Simulation summary

## BN (F-43m), C on B's site next to Mg on B's site, charge +1, spin 1/2, about Cs symmetry, nucleus: C with 4 N at 1.44 to 1.52 Å, part of the defect, 4.3 Å from the atom with the most spin
HSE06 results
¹³C Fermi contact term a: -0.36 MHz
¹³C anisotropic hyperfine parameter b (A∥ = a + 2b): 0.30 MHz
net spin within the atom's Voronoi cell: 0.001 electrons
Np↑ − Np↓ in the atom's PAW sphere: 0.001 electrons

## zinc-blende InP (F-43m), N on P's site next to a vacancy of P, charge 0, spin 1/2, about C1 symmetry, nucleus: P with 4 In at 2.54 to 2.58 Å, 6.64 Å from the atom with the most spin
HSE06 results
remark: this charge is never the stable one
net spin within the atom's Voronoi cell: 0.025 electrons
s-orbital spin population in the atom's PAW sphere: 0.003 electrons
Np↑ − Np↓ in the atom's PAW sphere: 0.011 electrons

## gas-phase Ti(CH3)Br3 + Al(CH3)3 ligand-exchange product complex before dissociation into Ti(CH3)2Br2 and Al(CH3)2Br, spin singlet
ωB97X-D3(BJ) results
entropy minus the summed entropies of the isolated reactants, all at 1 bar and 298 K: -162.3 J/(mol K)
length of the extra bromine-aluminum bond connecting the two reaction partners: 2.44 Å
Mayer bond order of the extra bromine–aluminum bond connecting the two reactant fragments: 0.59
net charge of the first reactant fragment from Hirshfeld population analysis: 0.03 e

## amorphous GaZnO_x (Ga/Zn = 1/1), O atom (bonded to 1 Ga and 3 Zn; 3.32 Å from the defect) at an O vacancy (charge 0; the missing O was bonded to 1 Ga and 2 Zn; nearest metals Zn at 1.4 Å, Ga at 1.7 Å, Zn at 1.9 Å, Ga at 3.1 Å and Ga at 3.4 Å)
r2SCAN results
remark: such values missed their lab check; a learned potential made the glass; the sign means little, as η is near 1
nuclear quadrupole coupling constant C_Q of ¹⁷O: 2.27 MHz
electric field gradient asymmetry parameter: 0.95

## SiO2/GaN (polar faces), Ga atom (bonded to 2 N at 1.89 to 1.95 Å and 2 O at 1.96 to 2.00 Å; 2.0 Å from the defect's centre; 0.8 Å into the GaN from the interface at the Ga face (0001) of GaN) at an N vacancy (charge +1; 1.3 Å into the GaN from the interface at the Ga face (0001) of GaN) in a stack
PBEsol ΔSCF on HSE06 geometries results
remark: atoms' shifts narrowly missed their lab check; one small model of the interface; atoms move off their sites
Ga 2p core-level shift (CLS) referenced to the same atom in the defect-free cell: 0.73 eV
ΔEB^initial(Ga 2p) vs. the same atom without the defect: 0.64 eV
final-state contribution to the Ga 2p core-level shift relative to the same atom without the defect: 0.09 eV

## monoclinic HfO2 (P21/c), Nb on Hf's site next to Sn on Hf's site, charge -2, spin 1/2, about C1 symmetry, nucleus: Nb with 7 O at 1.95 to 2.28 Å, part of the defect and with the most spin
DD-PBE0 on HSE06 geometries results
remark: not checked against measurements
nuclear quadrupole coupling constant for niobium-93: -107 MHz

## ZrO2:(Al,Cl) in the polar Pca2₁ phase, 6.25% cation-site Al and 3.12% anion-site Cl, 0 GPa, one Zr30Al2O62Cl2 quasirandom supercell, lowest of the unconstrained ferroelectric switching paths found, 32 formula units
HSE06 on r2SCAN+rVV10 geometries results
calculated band gap (at the transition state): 5.33 eV

## Ni at the coincidence interface of Mo(110) with N-terminated TiN(111), one solute atom per 0.98 nm², matched at 14:13 surface cells, rotated by 0.8°, TiN strained by 0.2% and -2.7%
PBEsol results
remark: the same calculation in r2SCAN missed its lab check; an idealized interface, with no sites tried inside the TiN; the fracture surfaces are metastable
change in Griffith work of interfacial separation per solute atom (Rice-Wang, negative if embrittling), solute on the molybdenum fracture surface: -0.55 eV

## (0001) surface of β-Si3N4 terminated by F (6.0 nm⁻²) and NH (6.0 nm⁻²), etch step H(g) → H (on the site's own Si), with the surface's N-Si parted (the first reaction of H• near the Si-N back bond (to *NH) of (*N)2(*NH)SiF), supercell cross-section 1.50 nm²
r2SCAN+rVV10 results
remark: the saddle may be that of another motion
ZPE(TS) − ZPE(adsorbed reactant): 0.14 eV
ZPE(TS) − ZPE(separated reactants): 0.19 eV

## germanium, Te_Ge, neutral charge state, defect density 1×10²⁰ cm⁻³
r2SCAN + T-matrix and Boltzmann transport results
remark: this method missed its lab check; sensitive to a small gap between the defect's levels
lattice thermal conductivity reduction at 300 K: 38 %
300 K thermal resistivity rise due to defects: 10 m K/kW

## CH2CHNCH2 adsorbed on the Al-terminated Ni2Al3(10-11) surface
r2SCAN+rVV10//rev-vdW-DF2 results
remark: the same calculation in rev-vdW-DF2 missed its lab check
chemisorption or physisorption energy (negative if bound): -3.48 eV
reaction energy to form it from the gases CH4, NH3 and H2: 2.16 eV

## 3C-SiC (F-43m), B on Si's site, net spin 1 μB at charge 0 and 0 μB at charge -1
HISS + one-dimensional multiphonon theory with HSE06 coupling results
remark: the carrier changes its orbital on the way; from an extrapolated curve; near or past the s-wave limit, so it only shows fast capture; such values missed their lab check badly, and real capture can be far faster
σp (direct multiphonon, 300 K, q = -1): 7.2e-13 cm²